Simulation summary

## MgCuSn (space group P63mc)
DFT (r2SCAN) results
mean Bader charge (Mg): 1.58 e
mean Bader charge (Cu): -0.81 e
mean Bader charge (Sn): -0.77 e

## ZnTcF6 (space group R-3)
DFT (r2SCAN) results
mean Bader charge (Zn): 1.58 e
mean Bader charge (Tc): 2.45 e
mean Bader charge (F): -0.67 e

## Ca2Rh2Al (space group Immm)
DFT (r2SCAN) results
mean Bader charge (Ca): 1.32 e
mean Bader charge (Rh): -2.01 e
mean Bader charge (Al): 1.38 e

## Ru4Rh5 (space group I4/mmm)
DFT (r2SCAN) results
mean Bader charge (Ru): 0.15 e
mean Bader charge (Rh): -0.12 e

## TiPt2Zn2 (space group C2/m)
DFT (r2SCAN) results
mean Bader charge (Ti): 1.55 e
mean Bader charge (Pt): -1.09 e
mean Bader charge (Zn): 0.31 e

## terbium digermanate (space group P41212)
DFT (r2SCAN) results
mean Bader charge (Tb): 2.26 e
mean Bader charge (Ge): 2.48 e
mean Bader charge (O): -1.35 e

## silver indium disulfide (space group P3m1)
r²SCAN+rVV10 results
mean Bader charge (Ag): 0.42 e
mean Bader charge (In): 1.29 e
mean Bader charge (S): -0.86 e

## Sr2Pb (space group Pnma)
DFT (r2SCAN) results
mean Bader charge (Sr): 1.27 e
mean Bader charge (Pb): -2.54 e

## AgMg(CO3)2 (space group P-1)
DFT (r2SCAN) results
mean Bader charge (Ag): 1.11 e
mean Bader charge (Mg): 1.78 e
mean Bader charge (C): 2.39 e
mean Bader charge (O): -1.28 e

## C15H16N2O2 (space group P-1)
r²SCAN+rVV10 results
mean Bader charge (C): 0.19 e
mean Bader charge (H): 0.16 e
mean Bader charge (O): -1.29 e
mean Bader charge (N): -1.37 e

## Zr3Ti3GeSi2 (space group P-62m)
DFT (r2SCAN) results
mean Bader charge (Zr): 1.18 e
mean Bader charge (Ti): 0.96 e
mean Bader charge (Ge): -2.21 e
mean Bader charge (Si): -2.10 e

## C28H26N4O4 (space group P-1)
r²SCAN+rVV10 results
mean Bader charge (C): 0.22 e
mean Bader charge (H): 0.12 e
mean Bader charge (O): -1.25 e
mean Bader charge (N): -1.08 e

## SrCa3Al8 (space group R3m)
DFT (r2SCAN) results
mean Bader charge (Sr): 1.18 e
mean Bader charge (Ca): 1.28 e
mean Bader charge (Al): -0.63 e

## La3GeS6 (space group Cmc21)
r²SCAN+rVV10 results
mean Bader charge (La): 1.93 e
mean Bader charge (Ge): 1.09 e
mean Bader charge (S): -1.15 e

## TiTaZn4 (space group Pmmm)
DFT (r2SCAN) results
mean Bader charge (Ti): 1.20 e
mean Bader charge (Ta): 0.83 e
mean Bader charge (Zn): -0.51 e

## Hf4PtGa3 (space group Pmm2)
DFT (r2SCAN) results
mean Bader charge (Hf): 1.51 e
mean Bader charge (Pt): -2.19 e
mean Bader charge (Ga): -1.28 e